* m-phase Hf0.5Zr0.5O2 (P21/c) containing calcium at 6.25% and tantalum at 12.5% of all cations, zero pressure, one Hf13Zr13Ta4Ca2O64 SQS: r²SCAN+rVV10 β 99.2 °, cell volume normalized per cation site 34.54 Å³